{"formula": "an extra Ag atom in hydrogenated amorphous silicon carbonitride (SiCN:H) with 39% H", "case": "charge +2, Fermi level at mid-gap, mean over cells' lowest sites", "xc": "HSE06 on r²SCAN geometries", "remark": "not checked against measurements; the glass is a bond-switching model; charge or spin leaves the guest in some cells; an electronic state is unsure", "formation energy with μ_Ag set to the energy of an isolated Ag atom [eV]": 2.12}
{"formula": "a-GaZnO (Ga:Zn = 1:2)", "case": "O atom (bonded to 2 Ga and 2 Zn; 2.93 Å from the defect) at interstitial H (charge -1; as a hydroxyl; nearest metals Ga at 2.5 Å, Zn at 2.6 Å, Ga at 2.7 Å, Zn at 2.7 Å and Zn at 2.7 Å)", "xc": "DFT (r2SCAN)", "remark": "such values missed their lab check; a learned potential made the glass; metals trap two of the electrons, and in HSE06 such forms are almost never as stable as charge +1", "¹⁷O QCC (C_Q) [MHz]": 4.50, "ηQ": 0.63}
{"formula": "monoclinic HfO2", "case": "C-for-O substitution next to a Zr-for-Hf substitution, charge +3, spin 1/2, on the O site with 3 Hf at a mean 2.08 Å, about C1 symmetry, nucleus: C with 2 O at 1.38 to 1.40 Å, 2 Hf at 2.31 to 2.45 Å and 1 Zr at 2.63 Å, part of the defect and with the most spin", "xc": "DD-PBE0 on HSE06 geometries", "A_iso(¹³C) [MHz]": 92.5, "dipolar part of the ¹³C hyperfine interaction, (A∥ − A_iso)/2 [MHz]": 59.3, "Voronoi atomic spin population ρ [electrons]": 0.542}
{"formula": "As vacancy in the interfacial region of pseudomorphic Al0.25Ga0.75As on GaAs(001)", "case": "9.2 Å into the GaAs from interface 1, site bonded to 4 Ga", "xc": "hybrid DFT (HSE06)", "remark": "one site in one model; one charge is only metastable; this method missed its lab check", "configuration-coordinate difference ΔQ between the +3 and +1 charge states [amu^½ Å]": 14.7}
{"formula": "Si(110), with one H on each top Si atom", "case": "ordered monolayer of the alkyne C8H6 (Si-H* + R-C≡CH → Si-CH=CHR*, R = phenyl), 4.79 molecules per nm², 2 per cell", "xc": "rev-vdW-DF2", "mean number of surface anchoring bonds [per molecule]": 1, "mean C_ads–Si_surf bond length [Å]": 1.87}
{"formula": "4H-SiC", "case": "Cl-for-C substitution next to interstitial H, at the k site of C, total magnetic moment 0 μ_B for q = +2 and 1 μ_B for q = +1", "xc": "DD-r²SCAN", "remark": "from an extrapolated curve; such barriers missed their lab check, and real ones can be far lower", "hole capture barrier Eb (classical, CCD, initial charge state q = +1) [eV]": 1.32}
{"formula": "LaF3(0001) slab", "case": "ligand transfer F* + BF2Cl → Cl* + BF3, which hands Cl to a top La atom (originally bonded to 9 F), 1.33 nm^2 surface supercell", "xc": "rev-vdW-DF2//r²SCAN+rVV10", "remark": "r2SCAN+rVV10 missed its lab check on barriers; a higher saddle may lie on the way; a lower path may exist", "E(TS) − E(adsorbed state) [eV]": 0.29, "apparent activation barrier relative to the separated reactants [eV]": -0.82, "transition-state energy relative to the adsorbed products [eV]": 0.21}
{"formula": "HfZrO4", "sg": "Pc", "case": "F on O's site next to W on Hf's site, polar orthorhombic phase, Hf and Zr in alternate (001) planes, charge -1, spin 1, on the O site with 2 Hf and 1 Zr at a mean 2.11 Å, about C1 symmetry, nucleus: F with 1 Zr at 2.29 Å, 1 Hf at 2.30 Å, 1 W at 2.32 Å and 2 O at 2.52 to 2.58 Å, part of the defect, 2.32 Å from the atom with the most spin", "xc": "DD-PBE0 on HSE06 geometries", "Fermi contact hyperfine constant for ¹⁹F [MHz]": 40.0, "¹⁹F axial hyperfine parameter (A∥ − a_iso)/2 [MHz]": 7.35, "Voronoi atomic spin population ρ [electrons]": 0.044}
{"formula": "m-ZrO2", "case": "Si-for-Zr substitution next to a Ta-for-Zr substitution, charge 0, spin 1/2, about C1 symmetry, nucleus: Si with 3 O at 1.66 to 1.69 Å, part of the defect and with the most spin", "xc": "hybrid DFT (HSE06)", "remark": "this charge is never the stable one; the isotropic part lacks core polarization", "weakest principal silicon-29 hyperfine coupling [MHz]": -1563, "²⁹Si hyperfine parameter A2 (principal values ordered by magnitude) [MHz]": -1564, "²⁹Si HF tensor principal value Aii (largest in magnitude) [MHz]": -1744}
{"formula": "gas-phase oxygen transfer IrCp + N2O → IrOCp + N2", "xc": "ωB97X-D3(BJ)", "q(Ir) (Hirshfeld, reactant 1) [e]": 0.05, "internuclear distance of the reacting N–O bond in the second reactant [Å]": 1.18, "N–O Mayer bond order in the second reactant (reacting bond)": 1.74, "q_Hirshfeld(N) at the reaction site in reactant 2 [e]": 0.22}
{"formula": "bare Ir(111)", "case": "band of the bend of IrH bonded to 9 Ir (the higher in wavenumber of 2 such; one mode per cell) at the reacting site before the step Br* + H* → HBr (earlier: HBr dissociates at a bond to H), 1.0 nm² cell", "xc": "rev-vdW-DF2", "remark": "not checked against measurements", "IR intensity per cell with the field normal to the surface [km/mol]": 0.2}
{"formula": "reaction Ta((CH3)3CN)(N(CH3)2)N* + H* → Ta((CH3)3CN)N* + HN(CH3)2* on N-terminated ε-TaN(10-11)", "xc": "r²SCAN+rVV10//rev-vdW-DF2", "remark": "the same calculation in rev-vdW-DF2 missed its lab check; the saddle is only one stage's, and another may be higher; DFT didn't follow the whole path", "Ea relative to separately adsorbed reactants [eV]": 2.59}
{"formula": "amorphous-phase Ga2O3", "case": "Ga atom (bonded to 5 O; 3.42 Å from the defect) at interstitial H (charge -1; as a hydroxyl; nearest metals Ga at 2.4 Å, Ga at 2.4 Å, Ga at 2.9 Å, Ga at 3.3 Å and Ga at 3.4 Å)", "xc": "DFT (r2SCAN)", "remark": "not checked against measurements; a learned potential made the glass; metals trap two of the electrons; includes a lasting rearrangement of the glass; without the cell's charged background, about 0.2 eV higher per unit of positive charge; with the core hole its sign may differ", "Ga 1s binding energy shift without final-state effects, relative to the Ga average in the defect-free film [eV]": -0.07, "initial-state chemical shift of the Ga 1s XPS binding energy from the same atom's defect-free value [eV]": -0.09}
{"formula": "α-cristobalite SiO2(101) with 4.9 single silanols per nm²", "case": "V atom (in ClHO2V; bonded to 2 O and Cl, and to O of the surface) of the adsorbed product of the step O-VOCl2* + H2O → O-VOCl(OH)* + HCl (earlier: VOCl3 binds at O-H and loses Cl as HCl), coverage 0.61 per nm²", "xc": "PBEsol ΔSCF on r²SCAN+rVV10 geometries", "remark": "its lab check passed, but had no case like this; its calibration, in a metal, may not carry over; the product may have lower forms; less sure, as electrons probably drifted into a level that the hole pulls down; less sure for a transition metal in a compound", "V 2p3/2 core ionization energy (relative to the vacuum level of the surface with no adsorbate, calibrated using one experimental peak) [eV]": 522.93}
{"formula": "substrate-free TiO2 film (tetragonal rutile, P42/mnm) with (110) orientation and 6 layers of cations", "case": "1 La_Ti and 1 H_i in a bare 2×1 cell of 38 Å², dopants in the innermost layers", "xc": "r²SCAN+rVV10", "remark": "not checked against measurements", "average effective coordination number (ECN) of lanthanum atoms": 5.4, "mean La–ligand bond length [Å]": 2.312, "mean net atomic charge of La from Bader analysis [e]": 2.13, "d_min(La–H) [Å]": 2.91, "average change in bond vectors far from the dopants [Å]": 0.05}
{"formula": "tetragonal SrTiO3", "sg": "I4/mcm", "case": "Al-for-Ti substitution next to an O vacancy, charge +1, on the O site with 2 Ti at 1.96 Å and 4 Sr at 2.76 Å, atom: Al with 5 O at 1.78 to 1.90 Å, part of the defect", "xc": "r²SCAN ΔSCF", "remark": "such values missed their lab check, which had only other elements", "Al 2p core-level shift with respect to Al_Ti in the -1 charge state [eV]": 0.00, "Al 2p BE shift due to initial-state effects, relative to the Al-on-Ti defect at q = -1 [eV]": 0.00, "final-state relaxation contribution to the Al 2p BE shift (reference: Al on the Ti sublattice at charge -1) [eV]": 0.00}